| crystal | case | theory | remark | result |
|---|---|---|---|---|
| amorphous Si3N4 surface terminated with 4.3 NH2 and 4.3 NH groups per nm² | band of the antisymmetric N-H stretch of weakly hydrogen-bonded NH2 bonded to Si (one mode per cell) at the reacting site after the step N-H* + HfCl4 → N-HfCl3* + HCl, cell area 1.2 nm² | rev-vdW-DF2 | one small patch, and a learned potential made the glass; the product may have lower forms | average bond length for the stretching mode 1.022 Å |
| hydroxylated α-quartz SiO2(0001) with 9.7 geminal Si–OH per nm² | band of the O-H stretch of hydrogen-bonded OH bonded to Si (the higher in wavenumber of 2 such; one mode per cell) at the reacting site before the step O-H* + SiMe3(NMe2) → O-SiMe3* + HNMe2, cell area 1.4 nm² | r2SCAN+rVV10 | - | average bond length for the stretching mode 0.975 Å; Cartesian IFC between the bonded atoms in the bond direction 44.0 eV/Å²; H···O hydrogen bond distance 2.03 Å |
| otherwise H-passivated (111) surface of Si | band of the B-H stretch of BH3 bonded to Si (the higher in wavenumber of 2 such; one mode per cell) at the reacting site after the step B2H6(g) → BH3* + BH3(g) (at two neighbouring top atoms (bare Si and bare Si)), cell area 1.2 nm² | rev-vdW-DF2 | the product may have lower forms | average bond length for the stretching mode 1.217 Å |
| amorphous HfO2 with 6.7 OH per nm² | band of the O-H stretch of OH bonded to two Hf (one mode per cell) at the reacting site before the step O-H* + HfCl4 → O-HfCl3* + HCl, 1.2 nm² cell | r2SCAN+rVV10 | one small patch, and a learned potential made the glass | average bond length for the stretching mode 0.961 Å; Cartesian IFC between the bonded atoms in the bond direction 49.7 eV/Å² |